Calculated properties

Compound & Symmetry & Theory & Result \\
\hline
Pd2Pt5Sb & Pbam & r2SCAN & ρλ product along the least favorable axis 14.9 ×10⁻¹⁶ Ω m² \\
C13H9NO4 & P-1 & r2SCAN+rVV10 & C–H nearest-neighbor distance 1.08 Å; O–N nearest-neighbor distance 1.24 Å; C–O nearest-neighbor distance 1.34 Å; NN C–C separation 1.35 Å \\
Hf3CoTe & P2_1/m & r2SCAN & plasma energy 2.24 eV; root mean square (RMS) electron velocity on the Fermi surface 2.19 ×10⁵ m/s; interconnect figure of merit ρλ 23.9 ×10⁻¹⁶ Ω m²; minimum plasma frequency 1.89 eV; largest principal plasma frequency 2.44 eV; resistivity scaling figure of merit ρλ for the best axis 20.6 ×10⁻¹⁶ Ω m² \\
C3H7N4Cl & C2/c & r2SCAN+rVV10 & energy spacing of the two uppermost valence bands 0.00 eV \\
La7Sn3C2 & Cmmm & r2SCAN & Fermi-level density of states 0.56 per eV per atom \\
La2Au3Ga5 & Ibam & r2SCAN & Vzz at the La nucleus 5.45 ×10²¹ V/m²; EFG asymmetry (La) 0.26; magnitude of e²qQ/h at the La site 27.1 MHz; frequency of the uppermost La NQR line 5.77 MHz \\
Nb3TeI7 & P3m1 & r2SCAN+rVV10 & energy spacing of the two uppermost valence bands 0.00 eV \\
LaFe2P2 & I4/mmm & r2SCAN & magnetization M 0.0 μB per atom \\